Simulation summary

Calculations on the reaction Ru(PhEt)(chd)* → Ru(PhEt)* + chd* on Ru(0001) precovered with 1.3 PhEt per nm² (1.59 nm² cell, PhEt: ethylbenzene, chd: 1,3-cyclohexadiene) with RPBE//rev-vdW-DF2 (remark: the path may rise further; any barrier to entering the layer is left out; only an estimate, as no saddle converged) yield an energy of the transition state relative to the gas-phase reactant of 2.37 eV. Calculations on the electron-induced loss of a singly charged oxygen cation from gas-phase NbO2Br leaving neutral NbOBr and 2 free electrons with r2SCAN-D4//ωB97X-D3(BJ) (remark: not checked against measurements) yield a thermochemical threshold energy at 0 K of 20.52 eV. Calculations on AlMe2Cl adsorbed on bare amorphous InGaZnO4 (coverage 0.86 per nm², intact) with RPBE-D3//r2SCAN+rVV10 (remark: not checked against measurements; one small patch, and a learned potential made the glass; counts from the monomer, though the vapour can be largely dimers; at best metastable, as a reacted form is lower in r2SCAN+rVV10) yield an adsorption energy (negative if bound) of -2.54 eV. Calculations on C_Ni in FM Ni(111) (site depth 2.0 Å) (C relaxes off the site) with rev-vdW-DF2 yield a height of C above the clean surface's top atoms of -0.91 Å, a displacement of C from the lattice site of 1.77 Å, a distance from C to the nearest Ni of 1.80 Å, a Bader charge of C of -0.59 e, a change in the slab's magnetic moment of -3.1 μB and a largest displacement of a host atom of 0.16 Å. Calculations on a Zn atom (neighbours O at 1.92, 1.93 and 2.19 Å; H at 1.63 and 1.68 Å; nearest metal Zn at 2.80 Å; 1.63 Å from the defect) at an O vacancy holding two H (charge +1; as two H on metals; the missing O was bonded to 1 In, 1 Ga and 1 Zn; nearest metals Zn at 1.7 Å, Ga at 2.0 Å, In at 2.3 Å, Ga at 2.8 Å and Zn at 3.6 Å) in a-InGaZnO (In:Ga:Zn = 2:1:1) with r²SCAN (remark: a learned potential made the glass; the structure isn't a minimum in HSE06; this form is never the stable one in HSE06) yield a net s spin on the atom (in its PAW sphere) of -0.008 electrons, a net p spin on the atom (in its PAW sphere) of 0.006 electrons and a net d spin on the atom (in its PAW sphere) of 0.083 electrons. Calculations on Li single atom on pristine 2D hexagonal bilayer SiO2, free-standing with rev-vdW-DF2 on r2SCAN+rVV10 geometries (remark: not checked against measurements) yield a barrier to pass through the sheet from where it lands of 0.64 eV. With rev-vdW-DF2//r2SCAN+rVV10, we obtain for the reaction O-AlCl2* + H2O + H2O → O-AlCl(OH)* + HCl + H2O (co-reactant's ligand exchange; following O-H* + AlCl3 → O-AlCl2* + HCl; the grafted Al is bonded to one O and one OH of the surface) on α-cristobalite SiO2(101) with 4.9 single silanols per nm² (1.63 nm² cell) (remark: r2SCAN+rVV10 missed its lab check on barriers; a lower path may exist; the saddle covers only part of the step) an activation barrier (from the adsorbed state) of 1.35 eV, a transition-state energy (relative to the separated reactants) of -0.19 eV, a reverse barrier (from the adsorbed products) of 0.50 eV and an overall barrier (largest rise from any state to a later one, desorption included) of 1.64 eV. With r²SCAN, we obtain for an O atom (bonded to 3 In and 1 Zn at 1.93 to 2.49 Å) in amorphous In-Ga-Zn oxide (In:Ga:Zn = 4:1:1) (defect-free, quenched sample 4) (remark: such values missed their lab check; a learned potential made the glass) a quadrupole coupling C_Q of ¹⁷O of 1.50 MHz and a field-gradient asymmetry η of 0.51. Calculations on the reaction Mo((CH3)3CN)2(N(CH3)2)2* → Mo(CH3C(CH2)(CH3)N)((CH3)3CN)(N(CH3)2)2* + H* on Mo(110) precovered with 1.7 N(CH3)2 per nm² (1.75 nm² cell) with rev-vdW-DF2 (remark: this method missed its lab check on clean surfaces' barriers) yield an activation barrier from the adsorbed reactant of 0.51 eV, an energy of the transition state relative to the gas-phase reactant of -3.56 eV and an energy of the transition state less that on the clean surface, both relative to the gas of 0.36 eV. With LDA on r2SCAN+rVV10 geometries, we obtain for a free-standing (100) slab of antipolar orthorhombic (Pbca) HfO2 with 6 cation layers (indexed on a 10.0 × 5.2 × 5.0 Å cell, with 2 × (O replaced by 2 F) on each face per 26 Å² cell) (remark: not checked against measurements) a surface energy (mean of both faces, relative to the crystal and free HF and H2O at 0 K) of -1.02 J/m2, an energy relative to the bulk monoclinic (P21/c) phase and free HF and H2O at 0 K of -250.3 meV per cation, an energy of the crystal that it was cut from relative to the bulk monoclinic (P21/c) phase of 28.9 meV per cation, an energy change from the bare film (per O replaced by 2 F, taking up HF and giving off H2O, negative if favorable) of -2.617 eV and a magnitude of the difference between its faces' vacuum levels of 0.00 eV. With HSE, we obtain for P(Al) in α-Al2O3 (R-3c) (in its lowest form at each charge) (remark: not checked against measurements) a relaxation volume (charge +2, Fermi level at the valence band top) of -2.0 Å³, a relaxation volume (charge +2, Fermi level at the conduction band bottom) of 14.4 Å³, a slope of the formation energy with tensile biaxial strain in the (001) plane (charge +2, Fermi level at the valence band top) of 228 meV/% and a slope of the formation energy with tensile strain under uniaxial stress along [100] (charge +2, Fermi level at the valence band top) of 80 meV/%. Calculations on the reaction Al(hfac)I* → AlI* + hfac* on Al-terminated θ-CuAl2(001) (hfac: hexafluoroacetylacetonate) with r2SCAN+rVV10//rev-vdW-DF2 (remark: the same calculation in rev-vdW-DF2 missed its lab check; the saddle has no imaginary mode on a rigid slab) yield an activation barrier from the adsorbed reactant of 0.77 eV. Calculations on Gd-doped polar orthorhombic ZrO2 (Pca2₁) with Gd on 6.25% of cation sites and charge-compensating vacancies on 1.56% of O sites ((001) film at +3% biaxial strain, one quasi-random Zr30Gd2O63 cell, single domain, axis 1 the long one and 3 along the polarization as counted from fluorite) with GGA-PBEsol (remark: not checked against measurements) yield a piezoelectric constant d33,f of a clamped film (along its normal) of -6.94 pm/V. With r2SCAN+rVV10//rev-vdW-DF2, we obtain for *CH2OH → *CHOH + *H over Pt(111) (remark: not checked against measurements) a reaction energy (each species adsorbed separately) of -0.38 eV. Calculations on the gas-phase reaction WF6 + B(OH)(OSiH3)2 → W(OB(OSiH3)2)F5 + HF (second reactant: a molecular model of boron's hydroxyl; surface modeled: silica) with transition-state theory with Eckart tunneling on PW6B95-D3(BJ)//ωB97X-D3(BJ) (remark: not checked against measurements) yield a log10 of the rate constant in cm³ molecule⁻¹ s⁻¹ (100 °C, high-pressure limit) of -26.3, a log10 of the rate constant in cm³ molecule⁻¹ s⁻¹ (200 °C, high-pressure limit) of -24.0, a log10 of the rate constant in cm³ molecule⁻¹ s⁻¹ (300 °C, high-pressure limit) of -22.4 and a log10 of the rate constant in cm³ molecule⁻¹ s⁻¹ (400 °C, high-pressure limit) of -21.3. Calculations on the gas-phase reaction Ni(CO)3(NCMe) → Ni(CO)2(NCMe) + CO (NCMe: acetonitrile) with a collision-limit estimate on ωB97M-V//PBE0-D3(BJ) (remark: not checked against measurements; unsure, as CCSD(T) disagrees) yield a log10 of an upper bound on the high-pressure rate constant in s⁻¹ (200 °C) of 8.7, a log10 of an upper bound on the high-pressure rate constant in s⁻¹ (300 °C) of 10.4 and a log10 of an upper bound on the high-pressure rate constant in s⁻¹ (400 °C) of 11.5.